First-principles data

PBEsol (partly with r²SCAN force constants) + T-matrix and Boltzmann transport gives an Au(i) center in 3C-SiC (net charge +1 per defect, number density 1 x 10^20/cm^3, scattering by free charge carriers excluded) (remark: the same calculation in r2SCAN missed its lab check on dopants that give free carriers; the defect's scattering is probably a little low; from a small supercell, whose images affect the defect strongly) a mean phonon relaxation rate due to defect scattering at 2 THz of 240 ns⁻¹, a mean phonon relaxation rate due to defect scattering at 3 THz of 450 ns⁻¹, a mean phonon relaxation rate due to defect scattering at 4 THz of 67 ns⁻¹, a mean phonon relaxation rate due to defect scattering at 6 THz of 61 ns⁻¹, a mean phonon relaxation rate due to defect scattering at 8 THz of 170 ns⁻¹ and a mean phonon relaxation rate due to defect scattering at 12 THz of 220 ns⁻¹.
r²SCAN + T-matrix and Boltzmann transport predicts that a Be(C) center in diamond (C) (net charge -2 per defect, number density 1 x 10^20/cm^3, scattering by free charge carriers excluded) (remark: this method missed its lab check on dopants that give free carriers) has a mean phonon relaxation rate due to defect scattering at 4 THz of 0.056 ns⁻¹, a mean phonon relaxation rate due to defect scattering at 6 THz of 0.29 ns⁻¹, a mean phonon relaxation rate due to defect scattering at 8 THz of 0.96 ns⁻¹, a mean phonon relaxation rate due to defect scattering at 12 THz of 6.3 ns⁻¹, a mean phonon relaxation rate due to defect scattering at 16 THz of 42 ns⁻¹ and a mean phonon relaxation rate due to defect scattering at 24 THz of 57 ns⁻¹.